Simulation summary

Crystal, Symmetry, System, Functional, Remark, Result
amorphous In-Zn-O with In:Zn = 1:3, -, "Zn atom (bonded to 5 O; 3.64 Å from the defect) at an O vacancy holding one H (charge +1; as H on metal; the missing O was bonded to 1 In and 3 Zn; nearest metals Zn at 1.9 Å, Zn at 2.0 Å, In at 2.3 Å, Zn at 2.4 Å and Zn at 3.1 Å)", DFT (r2SCAN), "not checked against measurements; a learned potential made the glass; without the cell's charged background, about 0.2 eV higher per unit of positive charge; with the core hole its sign may differ", "Zn 1s binding energy shift in the initial-state approximation, relative to the Zn mean in the pristine film -0.21 eV; ΔEB(Zn 1s, initial state) with respect to the same site in the defect-free cell 0.01 eV"
non-crystalline SiCN hydrogenated to 39 at.% H (cell formula Si36N22C28H54), -, "reaction Si-N + HF → Si-F + H-N of one molecule with one Si-N bond, cleavage of one typical 1.77 Å bond between the attacked Si (bonded to 1 N, 3 C) and N (bonded to 3 Si, at 113° and 119° to the cleaved bond)", PBE0-D3(BJ) on r²SCAN+rVV10 geometries, not checked against measurements; the glass is a bond-switching model, pre-reactive complex energy relative to the separated reactants (free molecule and empty glass) -0.52 eV
Ni3Si, "Pm-3m, no. 221", Ni_Si center, RPBE, it's magnetic in only some functionals, "m_loc(Ni defect), sign relative to the total moment of the cell 0.00 Bohr magnetons"
SiGe, "F-43m, no. 216", "knocked-on germanium atom, PKA bonded to 4 Si, 144-atom supercell, T = 0 K, recoil about 3° off [100] and 52° from the direction to a bonded neighbor, impact parameter 1.8 Å with the Si atom 4.2 Å ahead, single trajectory at a PKA energy of 17.2 eV", r²SCAN molecular dynamics, -, potential energy relative to the perfect crystal at 6.34 fs 1.06 eV; potential energy relative to the perfect crystal at 8.06 fs 1.61 eV; potential energy relative to the perfect crystal at 11.6 fs 2.79 eV; potential energy relative to the perfect crystal at 19.22 fs 4.53 eV; potential energy relative to the perfect crystal at 27.61 fs 5.59 eV; potential energy relative to the perfect crystal at 38.94 fs 6.97 eV
aqueous reaction H3PO4 + [In(OH)3(NH2)]⁻ → NH3 + [P(O)(OH)2(OIn(OH)3)]⁻, -, "1 molar in pure water, molecules treated as undissociated, explicit solvent omitted", ωB97M-V/C-PCM//B3LYP-D4, checked against only a few measurements, ΔrG(25 °C) -114.2 kJ/mol
zinc-blende BP, F-43m, "Sb on B's site, neutral, 1e20 defects/cm³", HSE06 (partly with r²SCAN force constants) + T-matrix and Boltzmann transport, "the same calculation in r2SCAN missed its lab check; rough, as its electronic state depends on the k-points", "avg. phonon-defect scattering rate (ΔIFC only, f = 1.5 THz) 0.26 ns⁻¹; avg. phonon-defect scattering rate (ΔIFC only, f = 2 THz) 0.95 ns⁻¹; avg. phonon-defect scattering rate (ΔIFC only, f = 3 THz) 15 ns⁻¹; avg. phonon-defect scattering rate (ΔIFC only, f = 4 THz) 170 ns⁻¹; avg. phonon-defect scattering rate (ΔIFC only, f = 6 THz) 64 ns⁻¹; avg. phonon-defect scattering rate (ΔIFC only, f = 8 THz) 120 ns⁻¹"
MoCl5* + SiH3* → MoCl4* + SiH3Cl* on Mo(111), -, -, r²SCAN+rVV10//rev-vdW-DF2, this method puts whole depositions too far uphill, energy of reaction with all species adsorbed separately 1.66 eV
amorphous Al2O3 with 7.2 OH/nm², -, "reaction MoCl5 → MoCl4* + Cl* at a full inhibitor layer of iodoethane (bound by EtI + H* → C2H5* + HI; 4.5 per nm²), less one molecule per cell,, lateral cell area: 1.11 nm²", r²SCAN+rVV10, an unconfirmed saddle; one patch of a glass that a learned potential made; the slab has a lower form, Bader charge of the reacting Al atom at the transition state 2.58 e; Bader charge of the reacting O atom at the transition state -1.41 e; Bader charge of the reacting Mo atom at the transition state 2.09 e; Bader charge of the reacting Cl atom at the transition state -0.38 e
the transition state of the gas-phase ligand exchange TaBr5 + Si2H6 → TaHBr4 + SiH3SiH2Br, -, singlet path, ωB97X-D3(BJ), -, Ta-Br distance (breaking bond) 2.71 Å; order of the breaking tantalum-bromine bond from Mayer analysis 0.53; Si-H distance (breaking bond) 1.80 Å; order of the breaking silicon-hydrogen bond from Mayer analysis 0.30; length of the forming Ta–H bond 1.80 Å; BO_Mayer(Ta–H) of the forming bond 0.59
"InGaZnO4 (amorphous, low density, 4.75 g/cm³)", -, "O atom (bonded to 4 In at 2.12 to 2.38 Å), defect-free quenched configuration #2", LAK on r²SCAN geometries, such values missed their lab check; a learned potential made the glass, C_Q(¹⁷O) 2.35 MHz
ionizing collision of an electron with a free TaCl3I molecule producing TaCl2I + Cl⁺ + 2e, -, -, ωB97M-V//ωB97X-D3(BJ), not checked against measurements; a ground state's spin is unsure, 0 K thermochemical limit for the reaction 17.41 eV
bilayer α-In2Se3 with oppositely polarized layers (tetrahedral sides inward) in AcBbA BcCaB registry, -, "under a normal load of 8 GPa, stacking sequence read from the bottom, uppercase = anion", r²SCAN+rVV10, "not checked against measurements; a layer's own planes slip at some shifts, so it may keep its form only by symmetry; the stacking is a saddle in r2SCAN+rVV10 once the layers' own planes may shear", calculated Eg 0.99 eV